Calculated properties

Calculations on the reaction Ru(C2H5)Cp(CO)2* → Ru(CH3CH)Cp(CO)2* + H* on Ru(0001) precovered with 1.9 (Cp) per nm² (periodic surface cell of 1.59 square nanometres) with rev-vdW-DF2 (remark: this method missed its lab check on clean surfaces' barriers) yield an activation barrier from the adsorbed reactant of 0.54 eV, an energy of the transition state relative to the gas-phase reactant of -2.27 eV and an energy of the transition state less that on the clean surface, both relative to the gas of 0.26 eV.

Calculations on the reaction HfCl4 → HfCl3* + Cl* at a full inhibitor layer of butanethiol (bound by BuSH + OH* → C4H9S* + H2O; 3.3 per nm²) on a-HfO2 with an OH site density of 6.7 sites/nm² (1.19 nm² periodic slab model) with optB88-vdW//r2SCAN+rVV10 (remark: not checked against measurements; one patch of a glass that a learned potential made) yield a reaction energy (from the separated reactants to the adsorbed products) of -0.83 eV.